Simulation summary

crystal	space group	theory	bulk modulus [GPa]
Mn4BeB3	Imm2	DFT (r2SCAN)	180
monoclinic ordered Mg0.5Zn0.5Br2	P2/m, No. 10	DFT (r2SCAN)	15
tetragonal Ba3 O7 Ta2	I4/mmm, No. 139	DFT (r2SCAN)	147
monoclinic O7 P1 Sm3	P2_1/c, No. 14	DFT (r2SCAN)	86
In4Ga	I4/m	r2SCAN+rVV10	47
orthorhombic Co1 Fe2 Te3	Pmmn, No. 59	DFT (r2SCAN)	16
monoclinic Ag1 Cu2 Na1 O4	C2/m, No. 12	r2SCAN+U	66
K2Sb4S7	C2/c	r2SCAN+rVV10	23